formula; symmetry; case; method; remark; result
lanthanum hafnium tantalum oxide (LaHfTaO6); P-31c, no. 163; at 300 K; r²SCAN; -; "median heat-carrier MFP 21 nm; median phonon group velocity (heat-carrying modes) 2.4 km/s; median heat-carrier lifetime 8.7 ps"
titanium ruthenium germanide (TiRuGe); Ima2, no. 46; hole-type charge carriers; HSE06+SOC; -; "thermopower S with 1e+18 carriers/cm³ at 600 K 4 μV K⁻¹; thermopower S with 1e+19 carriers/cm³ at 600 K 4 μV K⁻¹; thermopower S with 1e+20 carriers/cm³ at 600 K 5 μV K⁻¹; thermopower S with 1e+21 carriers/cm³ at 600 K 7 μV K⁻¹"
calcium zinc phosphide (Ca2ZnP2); Cmc21, no. 36; hole-type charge carriers; HSE06+SOC; -; "thermopower S with 1e+18 carriers/cm³ at 900 K 662 μV K⁻¹; thermopower S with 1e+19 carriers/cm³ at 900 K 465 μV K⁻¹; thermopower S with 1e+20 carriers/cm³ at 900 K 274 μV K⁻¹; thermopower S with 1e+21 carriers/cm³ at 900 K 117 μV K⁻¹"
SrTb2O4; Pnma; -; r²SCAN; -; "Tb–O nearest-neighbor distance 2.22 Å; Sr–O nearest-neighbor distance 2.62 Å"
Ca2LaSbO6; Pc, no. 7; -; r²SCAN; -; "single-crystal elastic constant C44 72.9 GPa; single-crystal elastic constant C55 61.1 GPa; single-crystal elastic constant C66 71.2 GPa; single-crystal elastic constant C15 -0.6 GPa; single-crystal elastic constant C25 -15.3 GPa; single-crystal elastic constant C35 16.3 GPa"
calcium zinc oxide (CaZn7O8); P3m1, no. 156; -; r²SCAN; -; "spontaneous polarisation 79.4 μC/cm²; upper bound on the polarization switching barrier 53.0 meV per atom; potential-well depth of the polar phase (upper limit) 53.0 meV per atom; upper bound on the ideal switching field 17.8 MV/cm; total-energy difference E(nonpolar reference) − E(polar) 53.0 meV per atom"
Cu2CdSiSe2S2; Fmm2, no. 42; electron transport; r²SCAN+SOC; -; "thermopower S with 1e+18 carriers/cm³ at 600 K -368 μV K⁻¹; thermopower S with 1e+19 carriers/cm³ at 600 K -183 μV K⁻¹; thermopower S with 1e+20 carriers/cm³ at 600 K -66 μV K⁻¹"
barium palladium titanium oxide (Ba2PdTiO6); Fm-3m, no. 225; hole-type charge carriers; r²SCAN+SOC; The undoped crystal's own electrons and holes change the coefficient by 10 μV/K or more up to 10¹⁹ per cm³ at 600 K and up to 10²⁰ at 900 K, and the second set's often at heavier doping and lower temperature too. Those values, of which some even have their sign reversed, hang on the gap, and on giving electrons and holes the same relaxation time. r2SCAN usually makes a gap too narrow. HSE06 gives these bands a gap of 2.05 eV; "maximum power factor divided by relaxation time at room temperature 22 ×10¹⁰ W/(m K² s); maximum power factor divided by relaxation time at 600 K 47 ×10¹⁰ W/(m K² s); maximum power factor divided by relaxation time at 900 K 58 ×10¹⁰ W/(m K² s)"
cesium yttrium protactinium selenide (Cs2Y2PaSe6); C2/m, no. 12; -; r²SCAN+rVV10; -; "one-dimensional rms displacement of Cs atoms at 298 K 0.152 Å; one-dimensional rms displacement of Y atoms at 298 K 0.103 Å; one-dimensional rms displacement of Pa atoms at 298 K 0.096 Å; one-dimensional rms displacement of Se atoms at 298 K 0.107 Å"
rubidium sulfide (RbS3); P-1, no. 2; -; r²SCAN+rVV10; -; specific heat capacity at constant volume cV (T = 298 K) 0.496 kJ/(kg K)
RhSeF; P3m1, no. 156; -; r²SCAN and r²SCAN+rVV10; signs depend on the cell's orientation; "r51 -4.26 pm/V; r22 -4.00 pm/V; r13 -2.45 pm/V; r33 -1.32 pm/V"
Zr(H2PO4)(PO4)·2H2O; P21; holes; r²SCAN+SOC; The holes are so heavy that they may hop rather than move in bands, which the calculation assumes; "maximum power factor divided by relaxation time at room temperature 8.5 ×10¹⁰ W/(m K² s); maximum power factor divided by relaxation time at 600 K 17 ×10¹⁰ W/(m K² s); maximum power factor divided by relaxation time at 900 K 20 ×10¹⁰ W/(m K² s)"
potassium beryllium oxalate; Pnma, no. 62; -; r²SCAN; -; "one-dimensional rms displacement of K atoms at 0 K 0.063 Å; one-dimensional rms displacement of Be atoms at 0 K 0.065 Å; one-dimensional rms displacement of C atoms at 0 K 0.060 Å; one-dimensional rms displacement of O atoms at 0 K 0.070 Å"
tantalum dioxide; Pbca, no. 61; -; r²SCAN; -; Ta–O nearest-neighbor distance 1.96 Å
CuAu-ordered copper aluminum sulfide; -; hole-type charge carriers; r²SCAN+SOC; -; "thermopower S with 1e+18 carriers/cm³ at 600 K 707 μV K⁻¹; thermopower S with 1e+19 carriers/cm³ at 600 K 509 μV K⁻¹; thermopower S with 1e+20 carriers/cm³ at 600 K 317 μV K⁻¹; thermopower S with 1e+21 carriers/cm³ at 600 K 159 μV K⁻¹"
LiB(OH)4; Pbca; at 300 K; r²SCAN; -; "frequency at which the normalised accumulated lattice thermal conductivity for 100 nm crystallites reaches 50% 69 cm^-1; frequency at which the normalised accumulated lattice thermal conductivity for 100 nm crystallites reaches 90% 172 cm^-1"